Relaxed structures from a DFT study of the reaction Ge-Ge + HF → Ge-F + H-Ge of one molecule with one Ge-Ge bond in amorphous GeSe

They can include metastable forms, forms that only their symmetry keeps from distorting, and reference structures, such as a clean host or a free molecule. Many lattices were held, and may come from another functional. Learned potentials proposed many of the starting structures, and made any amorphous part.

A cell of the film with the gas or its products, at a minimum along the reaction's path (1 F, 52 Ge, 1 H and 52 Se atoms), relaxed in r2SCAN+rVV10:
106
Lattice="14.0916 0.0484 0.2731 0.0524 14.2498 0.4409 0.2779 0.4466 14.1601" pbc="T T T"
Se 6.09 2.235 0.373
Se 10.555 6.378 0.434
Se 13.578 0.664 0.453
Se 2.909 1.575 0.49
Ge 3.36 6.899 0.725
Ge 0.816 6.504 0.779
Ge 0.736 2.534 0.904
Se 8.71 13.661 1.119
Ge 8.084 3.438 1.239
Se 2.107 10.895 1.455
Se 11.44 3.447 1.766
Ge 8.825 1.216 2.138
Ge 3.371 8.988 2.236
Ge 4.596 1.632 2.485
Se 3.69 5.328 2.7
Ge 6.066 6.493 2.706
Se 5.597 9.826 2.686
Ge 8.735 11.789 2.727
Se 4.638 13.405 2.783
Ge 13.236 6.657 2.95
Se 12.726 8.983 3.016
Ge 10.997 1.587 3.224
Se 0.725 13.248 3.238
Se 0.565 2.756 3.268
Se 8.95 8.091 3.382
Se 7.432 4.402 3.458
Ge 11.558 4.956 3.58
Ge 13.294 0.772 3.828
Ge 6.688 12.942 3.892
Se 7.41 0.916 4.13
Ge 9.319 5.862 4.146
Se 10.522 12.734 4.255
Se 2.378 8.541 4.467
Se 0.282 6.02 4.769
Ge 5.831 9.412 5.032
Ge 3.319 6.205 5.11
Se 3.173 0.862 5.241
Se 5.827 6.891 5.178
Ge 12.139 8.997 5.344
Se 10.383 2.25 5.434
Ge 8.339 9.369 5.359
Ge 12.822 4.007 5.549
Ge 1.406 13.395 5.518
Ge 10.395 10.781 5.66
Se 13.895 10.472 6.13
Se 13.482 0.336 6.173
Ge 3.665 9.73 6.224
Se 6.278 12.258 6.185
Ge 9.227 14.259 6.278
Ge 9.094 5.889 6.591
Ge 1.734 2.337 6.867
Ge 13.126 7.26 6.97
Ge 2.62 11.872 7.082
Ge 4.443 13.581 7.185
Se 11.416 5.386 7.253
Se 8.826 8.127 7.344
Se 3.776 3.625 7.811
Ge 7.623 4.168 7.779
Se 7.29 0.798 7.902
Se 10.629 11.651 7.887
Se 4.083 8.33 8.071
Ge 12.916 10.937 8.245
Ge 2.014 6.915 8.363
Se 1.671 0.565 8.686
Se 10.987 0.521 8.816
Ge 4.922 0.389 8.967
Ge 1.073 11.326 8.981
Se 13.563 3.68 9.192
Ge 9.528 3.936 9.447
Se 6.569 5.73 9.48
Ge 0.893 8.875 9.549
Se 12.556 8.925 9.516
Ge 8.74 0.542 9.683
Ge 11.534 2.623 9.819
Se 5.117 12.139 9.784
Ge 2.977 3.852 10.005
Ge 1.018 2.288 10.18
Ge 8.792 9.653 10.429
Se 10.312 5.925 10.545
Se 2.716 6.094 10.63
Ge 8.249 7.138 10.701
Se 8.418 2.505 11.2
Ge 0.841 12.072 11.373
Se 4.533 2.726 11.46
Ge 6.572 4.211 11.543
Se 8.747 12.88 11.518
Ge 6.508 12.023 11.635
Ge 1.141 9.635 11.914
Se 6.833 9.714 11.961
Se 12.922 13.281 12.129
Ge 13.649 1.234 12.232
Se 11.635 2.437 12.192
Se 10.467 9.548 12.381
Se 3.489 9.6 12.393
Se 2.515 13.414 12.362
Ge 12.041 7.541 12.488
Se 7.551 6.636 13.049
Ge 9.537 5.026 13.38
Se 0.785 4.867 13.633
Ge 3.546 11.686 13.587
Ge 4.355 4.053 13.74
Se 5.672 12.816 13.759
Se 13.896 8.761 14.008
Ge 8.914 8.595 14.17
H 7.31 11.62 14.354
F 8.213 11.284 14.467

A cell of the film with the gas or its products, at a minimum along the reaction's path (1 F, 52 Ge, 1 H and 52 Se atoms), relaxed in r2SCAN+rVV10:
106
Lattice="14.0916 0.0484 0.2731 0.0524 14.2498 0.4409 0.2779 0.4466 14.1601" pbc="T T T"
Se 13.533 0.628 0.416
Se 2.837 1.572 0.407
Se 6.02 2.208 0.376
Se 10.562 6.409 0.402
Ge 0.769 6.469 0.718
Ge 3.305 6.859 0.658
Ge 0.664 2.523 0.85
Se 8.722 13.72 0.883
Ge 8.062 3.389 1.209
Se 2.062 10.863 1.357
Se 11.368 3.407 1.735
Ge 10.2 11.798 1.736
Ge 8.815 1.131 2.019
Ge 3.328 8.955 2.149
F 8.805 10.75 2.268
Ge 4.448 1.664 2.435
Se 3.65 5.296 2.635
Ge 6.053 6.429 2.65
Se 5.564 9.767 2.566
Se 4.431 13.402 2.788
Ge 13.184 6.606 2.886
Se 12.697 8.937 2.951
Ge 10.944 1.526 3.184
Se 0.532 2.744 3.215
Se 0.727 13.248 3.203
Se 8.91 7.998 3.306
H 7.431 12.14 3.294
Se 7.411 4.327 3.435
Ge 11.509 4.909 3.552
Ge 13.261 0.749 3.786
Se 7.325 0.894 4.036
Ge 6.387 13.028 3.975
Ge 9.274 5.802 4.131
Se 10.635 12.711 4.122
Se 2.344 8.519 4.395
Se 0.238 5.989 4.714
Ge 5.808 9.314 4.902
Ge 3.249 6.177 5.034
Se 5.785 6.838 5.12
Se 3.173 0.854 5.285
Ge 12.103 8.967 5.276
Ge 8.317 9.334 5.253
Se 10.291 2.176 5.384
Ge 12.802 3.985 5.509
Ge 10.368 10.767 5.485
Ge 1.39 13.398 5.484
Se 13.462 0.327 6.133
Ge 3.665 9.713 6.136
Se 13.87 10.44 6.058
Se 6.204 12.247 6.206
Ge 9.115 14.195 6.198
Ge 9.059 5.872 6.572
Ge 1.701 2.346 6.859
Ge 13.089 7.251 6.925
Ge 2.566 11.827 7.025
Se 11.386 5.367 7.22
Ge 4.363 13.539 7.241
Se 8.788 8.127 7.266
Se 10.58 11.639 7.732
Se 3.74 3.641 7.789
Ge 7.577 4.192 7.8
Se 7.33 0.797 7.851
Se 4.065 8.343 8.012
Ge 12.86 10.926 8.15
Ge 1.995 6.921 8.307
Se 1.635 0.584 8.671
Se 10.993 0.554 8.766
Ge 1.007 11.322 8.918
Ge 4.994 0.309 8.996
Se 13.55 3.711 9.189
Ge 9.501 3.958 9.441
Se 12.511 8.915 9.433
Se 6.539 5.77 9.502
Ge 0.849 8.877 9.485
Ge 8.765 0.566 9.666
Ge 11.519 2.649 9.793
Se 5.295 12.1 9.844
Ge 2.951 3.871 9.983
Ge 0.994 2.298 10.175
Ge 8.74 9.689 10.425
Se 10.278 5.951 10.531
Se 2.674 6.116 10.592
Ge 8.223 7.176 10.714
Se 8.393 2.525 11.187
Ge 0.842 12.07 11.321
Se 4.533 2.752 11.421
Ge 6.556 4.243 11.545
Se 8.826 12.918 11.528
Ge 6.591 12.096 11.788
Ge 1.159 9.632 11.853
Se 12.908 13.252 12.1
Ge 13.608 1.215 12.197
Se 11.595 2.418 12.161
Se 6.957 9.801 12.17
Se 3.513 9.613 12.315
Se 10.51 9.551 12.285
Se 2.531 13.414 12.281
Ge 12.062 7.518 12.455
Se 7.56 6.704 13.081
Ge 9.522 5.062 13.369
Ge 3.573 11.704 13.532
Se 0.707 4.841 13.561
Ge 4.32 4.05 13.698
Se 13.901 8.761 13.95
Se 5.684 12.792 13.877
Ge 8.936 8.717 14.123

A cell of the film after the reaction (1 F, 52 Ge, 1 H and 52 Se atoms), relaxed in r2SCAN+rVV10:
106
Lattice="14.0916 0.0484 0.2731 0.0524 14.2498 0.4409 0.2779 0.4466 14.1601" pbc="T T T"
Se 13.538 0.631 0.416
Se 2.838 1.578 0.405
Se 6.019 2.208 0.376
Se 10.561 6.412 0.405
Ge 0.764 6.472 0.718
Ge 3.3 6.864 0.658
Ge 0.665 2.528 0.85
Se 8.695 13.71 0.905
Ge 8.058 3.388 1.211
Se 2.059 10.87 1.348
Se 11.37 3.406 1.729
Ge 10.18 11.797 1.75
Ge 8.802 1.131 2.032
Ge 3.319 8.961 2.147
F 8.795 10.761 2.344
Ge 4.446 1.67 2.433
Se 3.642 5.298 2.633
Ge 6.045 6.431 2.647
Se 5.555 9.775 2.56
Se 4.43 13.408 2.788
Ge 13.174 6.608 2.881
Se 12.684 8.939 2.95
Ge 10.946 1.526 3.176
Se 0.531 2.746 3.214
Se 0.739 13.256 3.205
Se 8.903 7.99 3.3
H 7.423 12.143 3.307
Se 7.4 4.327 3.433
Ge 11.504 4.907 3.549
Ge 13.262 0.749 3.783
Ge 6.382 13.035 3.983
Se 7.326 0.897 4.053
Ge 9.267 5.797 4.13
Se 10.661 12.707 4.126
Se 2.337 8.525 4.396
Se 0.231 5.994 4.708
Ge 5.801 9.32 4.894
Ge 3.242 6.179 5.031
Se 5.775 6.842 5.116
Ge 8.31 9.331 5.243
Se 3.181 0.86 5.291
Ge 12.106 8.967 5.278
Se 10.298 2.172 5.381
Ge 12.8 3.987 5.506
Ge 10.362 10.76 5.484
Ge 1.394 13.411 5.488
Se 13.463 0.336 6.131
Ge 3.662 9.722 6.132
Se 13.863 10.452 6.052
Se 6.195 12.245 6.21
Ge 9.138 14.185 6.188
Ge 9.049 5.868 6.572
Ge 1.708 2.351 6.859
Ge 13.085 7.244 6.923
Ge 2.562 11.833 7.027
Se 11.379 5.365 7.215
Se 8.774 8.125 7.26
Ge 4.363 13.542 7.252
Se 10.57 11.631 7.732
Se 3.75 3.64 7.787
Ge 7.578 4.181 7.804
Se 7.342 0.773 7.854
Se 4.069 8.353 8.007
Ge 12.855 10.925 8.147
Ge 2.002 6.93 8.3
Se 1.633 0.589 8.671
Se 11.001 0.547 8.769
Ge 1 11.325 8.914
Ge 5.017 0.298 9.007
Se 13.551 3.715 9.19
Ge 9.507 3.951 9.44
Se 12.51 8.912 9.426
Se 6.542 5.761 9.505
Ge 0.848 8.879 9.481
Ge 8.774 0.554 9.671
Ge 11.526 2.643 9.795
Se 5.311 12.084 9.84
Ge 2.959 3.878 9.978
Ge 1.001 2.306 10.173
Ge 8.737 9.68 10.418
Se 10.281 5.945 10.53
Se 2.681 6.124 10.584
Ge 8.227 7.168 10.712
Se 8.4 2.516 11.188
Ge 0.844 12.071 11.316
Se 4.534 2.758 11.422
Ge 6.566 4.234 11.548
Se 8.837 12.911 11.542
Ge 1.158 9.633 11.85
Ge 6.6 12.088 11.788
Se 12.917 13.258 12.102
Ge 13.621 1.22 12.196
Se 11.605 2.417 12.161
Se 6.956 9.791 12.168
Se 10.508 9.547 12.278
Se 3.512 9.608 12.312
Se 2.543 13.411 12.264
Ge 12.062 7.515 12.459
Se 7.566 6.7 13.081
Ge 9.528 5.057 13.375
Ge 3.575 11.702 13.525
Se 0.71 4.845 13.56
Ge 4.322 4.056 13.697
Se 13.901 8.765 13.948
Se 5.685 12.789 13.871
Ge 8.93 8.722 14.112

A cell of the film with the gas or its products, at a minimum along the reaction's path (1 F, 52 Ge, 1 H and 52 Se atoms), relaxed in r2SCAN+rVV10:
106
Lattice="14.1155 0.3093 -0.1191 0.3107 13.9028 0.3472 -0.1155 0.3459 13.9422" pbc="T T T"
Se 10.971 13.826 0.275
Ge 12.895 8.177 0.48
Ge 9.547 7.062 0.7
Ge 10.911 2.162 0.78
Se 0.368 10.766 0.833
Se 6.625 0.669 0.919
Se 4.214 5.084 0.979
Se 11.674 6.121 1.033
Ge 5.215 11.45 1.174
Se 0.843 7.106 1.525
Ge 13.201 2.264 1.669
Se 9.394 9.144 1.869
Ge 3.791 9.548 1.939
Ge 7.239 3.605 2.033
Se 7.682 6.076 2.012
Ge 9.748 12.556 2.129
Ge 1.682 13.431 2.162
Ge 11.693 9.411 2.291
Se 2.874 1.528 2.358
Se 0.179 3.93 2.415
Ge 1.393 9.266 2.407
Ge 9.419 2.573 2.649
Ge 6.728 12.652 2.763
Se 11.826 11.609 3.128
Se 4.768 7.754 3.203
Se 13.522 0.726 3.504
Se 9.559 0.398 3.635
Ge 5.566 2.708 3.728
Se 3.122 11.935 3.87
Se 10.583 4.177 3.968
Ge 4.849 14.062 3.977
Se 12.438 8.102 4.298
Se 3.908 4.344 4.455
Ge 2.383 2.496 4.601
Se 7.37 10.086 4.64
Ge 0.441 9.017 4.716
H 8.027 13.817 4.772
Ge 13.988 2.654 5.053
Ge 5.521 8.665 5.266
F 7.229 13.642 5.334
Se 7.23 3.269 5.428
Se 9.157 7.167 5.738
Ge 10.746 9.434 5.822
Se 14.091 11.328 5.762
Se 3.83 0.946 5.942
Se 1.91 7.558 5.856
Ge 11.404 2.976 5.965
Ge 2.255 11.69 6.071
Ge 8.366 1.185 6.472
Ge 6.746 6.879 6.534
Ge 3.96 10.012 6.762
Ge 7.579 10.818 6.876
Se 0.048 0.528 7.049
Ge 5.936 4.53 7.102
Se 12.176 5.115 7.162
Se 9.515 12.213 7.228
Se 5.481 11.805 7.395
Se 2.272 4.808 7.689
Ge 10.027 6.171 7.75
Ge 2.658 13.496 7.809
Se 12.067 9.18 7.918
Se 9.773 2.633 7.978
Ge 0.717 6.757 7.969
Se 6.64 0.688 8.225
Ge 8.286 4.489 8.211
Ge 8.192 9.308 8.729
Se 6.42 7.679 8.826
Ge 3.133 9.679 9.143
Ge 13.856 1.902 9.156
Ge 10.341 8.118 9.169
Ge 8.494 12.916 9.304
Se 0.958 10.852 9.466
Ge 12.272 3.973 9.575
Ge 5.491 2.956 9.798
Ge 1.979 4.134 9.91
Ge 12.025 12.394 9.963
Se 2.009 1.804 10.108
Se 2.279 7.662 10.166
Se 8.013 10.918 10.514
Se 7.589 4.406 10.563
Se 10.127 14.035 10.591
Se 14.068 5.34 10.668
Se 4.415 11.013 10.683
Se 13.604 14.038 11.028
Se 3.954 4.683 11.228
Ge 0.595 9.135 11.247
Ge 2.285 12.446 11.23
Se 5.534 0.969 11.266
Ge 10.908 6.989 11.338
Ge 12.387 8.971 11.92
Ge 8.557 2.848 12.202
Ge 5.41 9.199 12.187
Se 11.87 11.271 12.185
Se 8.804 7.764 12.393
Se 10.627 3.885 12.791
Ge 8.614 14.15 12.802
Ge 1.728 10.586 12.904
Ge 4.562 1.478 13.402
Ge 3.2 3.767 13.452
Se 6.737 3.889 13.577
Se 3.336 8.864 13.63
Se 0.142 1.688 13.734
Se 6.643 10.726 13.706
Ge 0.634 4.158 13.815
Ge 6.086 6.387 13.774
Se 3.514 13.29 13.975

A cell of the film with the gas or its products, at a minimum along the reaction's path (1 F, 52 Ge, 1 H and 52 Se atoms), relaxed in r2SCAN+rVV10:
106
Lattice="14.1155 0.3093 -0.1191 0.3107 13.9028 0.3472 -0.1155 0.3459 13.9422" pbc="T T T"
Se 10.971 13.791 0.316
Ge 12.902 8.23 0.502
Ge 10.977 2.147 0.732
Ge 9.55 7.125 0.694
Se 6.701 0.742 0.903
Se 4.228 5.147 0.905
Se 0.413 10.816 0.879
Se 11.672 6.168 1.015
Ge 5.323 11.517 1.266
Se 0.858 7.141 1.518
Ge 13.267 2.228 1.618
Ge 7.308 3.64 1.901
Se 9.406 9.206 1.874
Se 7.681 6.121 1.973
Ge 3.836 9.643 2.03
Ge 1.815 13.388 2.201
Se 2.872 1.617 2.307
Se 0.173 3.946 2.318
Ge 11.704 9.458 2.328
Ge 9.766 12.627 2.256
Ge 1.431 9.285 2.429
Ge 9.492 2.638 2.575
Ge 6.809 12.811 2.873
Se 4.807 7.794 3.228
Se 11.843 11.643 3.212
Ge 4.722 0.555 3.539
Se 13.583 0.726 3.479
Ge 5.576 2.979 3.59
Se 9.621 0.55 3.672
Se 10.602 4.282 3.875
Se 3.248 11.918 3.875
Se 12.462 8.119 4.321
Se 3.878 4.493 4.375
Ge 2.38 2.604 4.54
Ge 0.459 9.061 4.732
Se 7.374 10.087 4.709
Ge 13.991 2.655 5.026
Se 7.253 3.41 5.25
Ge 5.541 8.639 5.323
F 6.677 13.29 5.564
Ge 11.402 2.934 5.765
Se 9.151 7.135 5.783
Se 14.141 11.366 5.795
Se 3.856 1.115 5.912
Se 1.952 7.629 5.892
Ge 10.746 9.388 5.858
Ge 2.317 11.725 6.042
Ge 8.037 1.006 6.157
H 6.098 12.748 6.189
Ge 6.756 6.865 6.623
Ge 3.896 9.931 6.775
Se 0.098 0.526 7.005
Ge 7.688 10.71 6.964
Ge 5.977 4.481 7.056
Se 12.192 5.02 7.071
Se 9.479 12.314 7.228
Se 9.727 2.37 7.604
Se 5.537 11.606 7.623
Se 2.322 4.837 7.666
Ge 10.059 6.034 7.731
Ge 2.754 13.563 7.746
Ge 0.722 6.741 7.97
Se 12.064 9.123 7.953
Ge 8.356 4.282 8.082
Se 6.536 0.654 8.266
Ge 8.29 9.23 8.833
Se 6.436 7.699 8.9
Ge 13.892 1.874 9.112
Ge 10.401 7.962 9.206
Ge 3.103 9.674 9.181
Ge 8.477 12.964 9.338
Ge 12.272 3.883 9.469
Se 0.963 10.891 9.512
Ge 5.509 2.802 9.734
Ge 1.996 4.124 9.872
Ge 11.977 12.416 9.984
Se 2.036 1.794 10.069
Se 2.227 7.66 10.187
Se 7.664 4.203 10.422
Se 8.125 10.914 10.549
Se 14.022 5.289 10.564
Se 10.106 14.106 10.611
Se 4.388 11.014 10.724
Se 13.605 14.042 11.001
Se 3.963 4.68 11.18
Se 5.538 0.899 11.304
Ge 0.596 9.173 11.298
Ge 2.274 12.478 11.269
Ge 10.979 6.963 11.431
Ge 12.379 9.025 11.947
Ge 8.601 2.798 12.192
Ge 5.45 9.262 12.245
Se 11.877 11.328 12.223
Se 8.826 7.757 12.373
Se 10.696 3.821 12.707
Ge 8.616 14.121 12.848
Ge 1.762 10.617 12.947
Ge 4.592 1.518 13.418
Ge 3.218 3.807 13.404
Se 6.764 3.959 13.465
Se 0.204 1.651 13.693
Ge 0.641 4.129 13.739
Ge 6.103 6.457 13.718
Se 3.389 8.935 13.686
Se 6.701 10.8 13.738
Se 3.589 13.301 14.038

A cell of the film after the reaction (1 F, 52 Ge, 1 H and 52 Se atoms), relaxed in r2SCAN+rVV10:
106
Lattice="14.1155 0.3093 -0.1191 0.3107 13.9028 0.3472 -0.1155 0.3459 13.9422" pbc="T T T"
Se 10.955 13.785 0.332
Ge 12.879 8.217 0.482
Ge 9.492 7.17 0.647
Ge 10.979 2.156 0.772
Se 0.365 10.824 0.917
Se 4.218 5.158 0.959
Se 11.594 6.179 0.997
Se 6.768 0.804 1.089
Ge 5.575 11.197 1.195
Se 0.813 7.122 1.537
Ge 13.288 2.204 1.599
Se 9.384 9.263 1.811
Ge 7.277 3.774 2.018
Se 7.616 6.241 1.962
Se 0.081 3.985 2.243
Ge 3.826 9.691 2.242
Ge 11.668 9.421 2.317
Ge 7.389 12.507 2.311
Ge 9.912 12.841 2.289
Ge 1.918 13.45 2.263
Se 2.927 1.647 2.382
Ge 1.383 9.271 2.437
Ge 9.493 2.762 2.609
Se 11.704 11.613 3.298
Se 4.612 7.719 3.364
Se 13.63 0.733 3.474
Se 9.589 0.628 3.71
Ge 5.536 3 3.703
Ge 4.861 0.474 3.761
H 7.209 12.678 3.822
Se 10.645 4.324 3.948
Se 3.324 11.874 3.859
Se 12.383 8.128 4.324
Se 3.845 4.528 4.49
Ge 2.393 2.592 4.592
Se 7.301 9.959 4.677
Ge 0.416 9.022 4.751
Ge 13.991 2.708 5.007
Se 7.272 3.391 5.328
Ge 5.477 8.56 5.401
F 6.938 13.981 5.476
Se 9.099 7.119 5.808
Se 14.118 11.368 5.753
Ge 11.409 2.977 5.897
Se 1.832 7.555 5.93
Ge 10.648 9.397 5.865
Ge 2.306 11.701 6.02
Ge 8.016 0.943 6.092
Se 3.801 1.203 6.055
Ge 6.727 6.817 6.7
Ge 3.924 9.982 6.811
Ge 7.522 10.781 6.882
Se 0.068 0.571 6.99
Se 12.209 5.106 7.132
Se 9.398 12.28 7.15
Ge 6.034 4.43 7.163
Se 5.441 11.779 7.421
Se 2.272 4.852 7.746
Ge 2.693 13.552 7.745
Se 9.871 2.43 7.811
Ge 10.048 6.085 7.772
Se 12.024 9.191 7.923
Ge 0.645 6.732 8.047
Se 6.526 0.699 8.222
Ge 8.424 4.268 8.163
Ge 8.192 9.296 8.748
Se 6.428 7.676 8.96
Ge 13.845 1.902 9.108
Ge 10.333 8.067 9.173
Ge 3.087 9.675 9.176
Ge 8.427 12.97 9.277
Ge 12.215 3.912 9.498
Se 0.942 10.904 9.53
Ge 5.547 2.759 9.761
Ge 1.969 4.141 9.955
Ge 11.906 12.419 9.997
Se 1.996 1.801 10.088
Se 2.219 7.68 10.231
Se 7.639 4.198 10.491
Se 8.05 10.951 10.491
Se 10.004 14.092 10.64
Se 14.016 5.305 10.663
Se 4.384 11.003 10.707
Se 13.565 14.038 10.979
Se 3.957 4.675 11.24
Ge 2.249 12.472 11.208
Ge 0.59 9.186 11.333
Se 5.63 0.821 11.362
Ge 10.918 7.003 11.369
Ge 12.357 9.028 11.93
Ge 5.22 9.057 12.14
Ge 8.574 2.79 12.24
Se 11.833 11.324 12.23
Se 8.759 7.747 12.324
Se 10.727 3.726 12.676
Ge 8.446 14.137 12.801
Ge 1.725 10.669 12.98
Ge 4.674 1.42 13.522
Ge 3.256 3.789 13.467
Se 6.775 3.938 13.564
Se 6.752 10.373 13.597
Se 0.227 1.638 13.674
Ge 0.695 4.092 13.744
Ge 6.049 6.433 13.681
Se 3.33 9.019 13.782
Se 3.852 13.119 14.19

A cell of the film with the gas or its products, at a minimum along the reaction's path (1 F, 52 Ge, 1 H and 52 Se atoms), relaxed in r2SCAN+rVV10:
106
Lattice="14.0916 0.0484 0.2731 0.0524 14.2498 0.4409 0.2779 0.4466 14.1601" pbc="T T T"
Se 6.078 2.159 0.331
Se 13.615 0.585 0.38
Se 2.911 1.507 0.377
Se 10.604 6.434 0.432
Ge 3.365 6.807 0.614
Ge 0.822 6.424 0.692
Ge 0.749 2.489 0.772
Se 8.627 13.574 0.986
Ge 8.091 3.367 1.159
Se 2.091 10.783 1.352
Se 11.419 3.393 1.651
Ge 8.816 1.119 2.022
Ge 3.382 8.895 2.122
Ge 4.531 1.58 2.414
Se 3.7 5.237 2.59
Ge 6.075 6.387 2.627
Se 5.61 9.733 2.585
Ge 8.556 11.686 2.561
Se 4.552 13.341 2.766
Ge 13.228 6.557 2.853
Se 12.701 8.877 2.921
Ge 11.021 1.479 3.056
Se 0.582 2.711 3.13
Se 0.799 13.177 3.122
Se 8.954 7.979 3.349
Se 7.437 4.295 3.392
Ge 11.557 4.855 3.501
Ge 13.343 0.71 3.633
Ge 6.619 12.865 3.818
Se 7.415 0.818 4.022
Ge 9.319 5.75 4.101
Se 10.397 12.557 4.085
Se 2.378 8.431 4.347
Se 0.279 5.927 4.677
Ge 5.82 9.29 4.93
Ge 3.301 6.098 4.998
Se 5.815 6.786 5.097
Se 3.183 0.746 5.242
Ge 12.109 8.871 5.247
Se 10.422 2.081 5.29
Ge 8.317 9.243 5.329
Ge 1.368 13.311 5.435
Ge 12.845 3.903 5.451
Ge 10.366 10.655 5.577
Se 13.413 0.28 5.957
Se 13.893 10.315 6.019
Ge 3.649 9.636 6.109
Se 6.275 12.174 6.121
Ge 9.232 14.119 6.133
Ge 9.088 5.772 6.547
Ge 1.761 2.274 6.81
Ge 13.101 7.143 6.89
Ge 2.568 11.755 6.993
Se 11.413 5.242 7.179
Ge 4.419 13.426 7.17
Se 8.837 8.012 7.307
Se 3.771 3.577 7.743
Ge 7.601 4.131 7.823
Se 10.68 11.579 7.775
Se 7.258 0.746 7.856
Se 4.081 8.261 7.974
Ge 12.928 10.755 8.146
Ge 2.046 6.802 8.288
Se 1.808 0.579 8.698
Se 10.838 0.548 8.806
Ge 1.047 11.157 8.897
F 13.347 13.513 8.985
Se 13.545 3.584 9.141
H 14.161 14.036 9.148
Se 12.568 8.748 9.429
Ge 5.049 14.444 9.394
Ge 9.523 3.962 9.474
Se 6.578 5.761 9.486
Ge 0.907 8.726 9.492
Ge 8.639 0.618 9.701
Ge 11.495 2.597 9.826
Se 5.321 11.975 9.803
Ge 3.01 3.795 9.957
Ge 1.014 2.276 10.186
Ge 8.757 9.686 10.418
Se 10.324 5.971 10.498
Se 2.773 6.037 10.567
Ge 8.262 7.172 10.706
Se 8.38 2.588 11.244
Ge 0.847 11.959 11.288
Se 4.59 2.641 11.354
Ge 6.511 4.273 11.55
Se 8.764 12.975 11.559
Ge 1.202 9.533 11.838
Ge 6.57 12.061 11.769
Se 12.931 13.153 12.15
Ge 13.636 1.126 12.174
Se 11.639 2.359 12.185
Se 6.995 9.779 12.184
Se 2.543 13.311 12.229
Se 3.551 9.529 12.316
Se 10.555 9.538 12.254
Ge 12.097 7.498 12.466
Se 7.645 6.71 13.09
Ge 9.61 5.071 13.382
Se 0.778 4.811 13.502
Ge 3.581 11.628 13.516
Ge 4.388 3.978 13.63
Se 5.662 12.756 13.857
Se 13.951 8.725 13.952
Ge 8.98 8.751 14.101

A cell of the film with the gas or its products, at a minimum along the reaction's path (1 F, 52 Ge, 1 H and 52 Se atoms), relaxed in r2SCAN+rVV10:
106
Lattice="14.0916 0.0484 0.2731 0.0524 14.2498 0.4409 0.2779 0.4466 14.1601" pbc="T T T"
Se 6.097 2.193 0.3
Se 13.643 0.637 0.402
Se 2.915 1.593 0.393
Se 10.599 6.464 0.458
Ge 0.732 6.488 0.723
Ge 3.254 6.833 0.749
Ge 0.742 2.533 0.853
Se 8.686 13.675 0.88
Ge 8.06 3.402 1.187
Se 2.099 10.856 1.323
Se 11.518 3.383 1.679
Ge 8.869 1.161 1.989
Ge 3.235 8.93 2.216
Ge 8.546 11.701 2.346
Ge 4.574 1.586 2.405
Se 5.504 9.695 2.576
Se 3.515 5.24 2.695
Ge 5.926 6.322 2.671
Se 4.54 13.349 2.736
Ge 13.115 6.648 2.865
Se 12.771 9.013 3.024
Ge 11.051 1.489 3.103
Se 0.605 2.695 3.223
Se 8.85 7.817 3.232
Se 0.814 13.167 3.252
Se 7.307 4.226 3.426
Ge 11.506 4.862 3.527
Ge 6.648 12.855 3.7
Ge 13.36 0.696 3.786
Se 7.405 0.816 3.929
Se 10.374 12.483 3.916
Ge 9.22 5.632 4.096
Se 2.268 8.574 4.523
Se 0.235 5.942 4.63
Ge 5.774 9.215 4.887
Ge 3.096 6.158 5.097
Se 5.678 6.752 5.132
Se 3.305 0.857 5.233
Ge 8.223 9.117 5.154
Se 10.385 2.131 5.307
Ge 12.101 8.997 5.324
Ge 10.164 10.587 5.345
Ge 12.804 3.923 5.482
Ge 1.524 13.397 5.52
Se 6.424 12.208 6.042
Se 13.579 0.338 6.144
Ge 9.162 14.123 6.092
Ge 3.729 9.704 6.166
Se 13.514 10.743 6.345
Ge 9.057 5.748 6.539
Ge 1.858 2.358 6.834
Ge 13.158 7.204 6.859
Ge 2.829 11.857 7.012
Ge 4.629 13.543 7.11
Se 11.421 5.374 7.174
Se 8.719 7.995 7.202
Se 9.909 11.373 7.602
Se 7.501 0.729 7.797
Se 3.836 3.756 7.753
Ge 7.622 4.086 7.84
Se 4.12 8.417 8.098
Ge 12.065 10.671 8.218
Ge 2.053 7.006 8.305
H 14.26 12.23 8.583
Se 1.854 0.637 8.675
Se 11.127 0.499 8.754
Ge 5.136 0.357 8.894
Ge 1.349 11.405 8.91
Se 13.638 3.682 9.111
Ge 9.585 3.889 9.431
Ge 0.848 9 9.397
Se 6.624 5.719 9.521
Se 12.472 8.708 9.467
F 12.316 11.871 9.485
Ge 8.907 0.499 9.633
Ge 11.623 2.604 9.754
Se 5.35 12.152 9.827
Ge 3.029 3.958 9.947
Ge 1.117 2.35 10.138
Ge 8.857 9.592 10.4
Se 10.365 5.861 10.55
Se 2.708 6.189 10.587
Ge 8.325 7.102 10.71
Se 8.49 2.432 11.164
Ge 1.097 12.144 11.3
Se 4.588 2.81 11.398
Se 8.945 12.838 11.478
Ge 6.675 4.186 11.555
Ge 6.694 12.054 11.739
Ge 1.21 9.691 11.806
Se 6.992 9.731 12.035
Se 13.143 13.33 11.984
Se 11.732 2.417 12.124
Ge 13.774 1.258 12.182
Se 10.56 9.548 12.309
Se 3.561 9.586 12.274
Se 2.717 13.455 12.397
Ge 12.107 7.532 12.49
Se 7.653 6.669 13.08
Ge 9.636 5.058 13.428
Ge 3.705 11.65 13.543
Se 0.78 4.852 13.559
Ge 4.384 4.072 13.705
Se 13.951 8.801 13.903
Se 5.851 12.684 13.887
Ge 8.945 8.732 14.098
